* amorphous In-Ga mixed oxide with a molar In-to-Ga ratio of 2:1, In atom (bonded to 5 O; to 6 O without the defect; 3.35 Å from the defect) at interstitial H (charge +1; as a hydroxyl; nearest metals In at 2.6 Å, In at 2.6 Å, In at 2.8 Å, Ga at 2.8 Å and Ga at 3.0 Å): LAK on r²SCAN geometries (remark: such values missed their lab check, which had only other elements; a learned potential made the glass; the sign means little, as η is near 1) ¹¹⁵In NQCC (C_Q) 158 MHz
* amorphous In-Zn mixed oxide with a molar In-to-Zn ratio of 2:1, In atom (bonded to 6 O; 3.62 Å from the defect) at interstitial H (charge -1; as H on metal; nearest metals In at 1.7 Å, Zn at 1.8 Å, In at 2.1 Å, In at 3.3 Å and In at 3.4 Å): LAK on r²SCAN geometries (remark: such values missed their lab check, which had only other elements; a learned potential made the glass; usually not the lowest form at this charge; the sign means little, as η is near 1) ¹¹⁵In NQCC (C_Q) 222 MHz